DFT results

- SnTe, two-dimensional (2D) nanosheet: HSE06@PBE calculated minimum vertical band gap 0.838 eV
- C4H20B4Cl2N2O6 in P-1: TASK calculated minimum vertical band gap 5.005 eV
- PbCd2Te3 in P3m1: DFT (PBEsol) calculated minimum vertical band gap 0.951 eV
- MoCl6 in P-31m: DD-r2SCANH calculated minimum vertical band gap 1.992 eV
- YAl2BN4 in P2/m: MS0 calculated minimum vertical band gap 1.399 eV
- Cd5OTe4 in I-4m2, -2.4% uniaxial strain along [001]: evGW0@PBEsol calculated minimum vertical band gap 1.076 eV
- NaNbTe2 in P-6m2: MGGAC calculated minimum vertical band gap 0.989 eV
- ordered Cu2Zn0.5Hg0.5GeSSe3 in Cm: SCAN0 calculated minimum vertical band gap 1.621 eV
- NaBiW2Se8 in C2/m: hybrid DFT (HSE06) calculated minimum vertical band gap 0.526 eV
- Sc2Bi2Sb2Te9 in Cm: r2SCANh calculated minimum vertical band gap 1.239 eV
- K2NiF4-type Ca2GeO4, biaxially strained by +1.5% in the (001) plane: hybrid DFT (HSE06) calculated minimum vertical band gap 5.468 eV, harmonic average of the effective mass of holes over crystal directions 1.249 m_e, strain energy per atom 3.711 meV/atom, average in-plane stress (σxx + σyy)/2 (tensile > 0) 3.571 GPa
- cassiterite (SnO2), biaxially strained by -2.25% in the (100) plane: HSEsol calculated minimum vertical band gap 3.085 eV [lab value: unstrained SnO2 (P42/mnm): band gap 3.6 eV (bulk)]
- Mg6SeS2Te3 in P31m, biaxially strained by -0.5% in the (0001) plane: DFT (PBEsol) calculated minimum vertical band gap 1.505 eV
- In3AlO6 in Cmc21: rSCAN calculated minimum vertical band gap 1.325 eV
- Bi2AlS4I in C2/m: SOGGA11-X calculated minimum vertical band gap 3.810 eV, median optical excitation energy 6.516 eV
- C7H9NO6S in P-1: rev-vdW-DF2 calculated minimum vertical band gap 3.339 eV
- BaSr3SeTe3 in Amm2: hybrid DFT (HSE06) calculated minimum vertical band gap 2.462 eV, harmonic average of the effective mass of holes over crystal directions 0.395 m_e
- KPN2 in Fd-3m: DFT (PBEsol) calculated minimum vertical band gap 2.356 eV
- InGaO3 in Cmc21, under biaxial strain of +2% in the (010) plane, other dimensions fixed: HSE06+D3 calculated minimum vertical band gap 3.353 eV, strain energy per atom 9.247 meV/atom, average in-plane stress (σxx + σyy)/2 (tensile > 0) 5.883 GPa [lab value: unstrained InGaO3 (β-Ga2O3 type, C2/m): band gap 3.3 eV (approximate)]
- Mg6SnO8 in Fm-3m, under biaxial strain of +1.5% in the (001) plane, other dimensions fixed: r2SCAN0 calculated minimum vertical band gap 6.575 eV
- YbBiO4 in I41/amd: mBJ (remark: 4f levels left out) calculated minimum vertical band gap 2.367 eV
- Cd6S5Se in P31m: hybrid DFT (HSE06) calculated minimum vertical band gap 2.070 eV
- InGa3Tl4Se8 in P3m1, +1% biaxial strain in the (0001) plane: r2SCAN+D3(BJ) (remark: doubtful: the gap is so narrow that the bands may be crossed or inverted) calculated minimum vertical band gap 0.056 eV
- MgAl2O4 spinel in Fd-3m, biaxially strained by -1.5% in the (110) plane: SCAN calculated minimum vertical band gap 6.258 eV
- hexagonal MoSi2, biaxially strained by -0.8% in the (10-10) plane: hybrid DFT (HSE06) calculated minimum vertical band gap 1.082 eV, strain energy per atom 3.049 meV/atom, average in-plane stress (σxx + σyy)/2 (tensile > 0) -4.536 GPa
- C14H26PdO6 in P-1: HISS calculated minimum vertical band gap 4.633 eV
- FeAsP in P2/m, at the lattice parameters of RuAsP: B1WC calculated minimum vertical band gap 1.471 eV
- RbPbGeO3F in P-6m2: GW (G₀W₀@r2SCAN) calculated minimum vertical band gap 5.038 eV
- CH3SiNO in Pnma, at the lattice parameters of CH3GeNO: SCAN+rVV10 calculated minimum vertical band gap 6.188 eV
- C6Br6 in P21/c, at the lattice parameters of C6I6: B3PW91 calculated minimum vertical band gap 4.228 eV
- C22H24S2 in P-1, pressurized to 1 GPa: HSE06+D3 calculated minimum vertical band gap 3.445 eV
- Cu4InGaAl2S8 in Amm2, +2% uniaxial strain along [100]: PBE0-1/3 calculated minimum vertical band gap 3.240 eV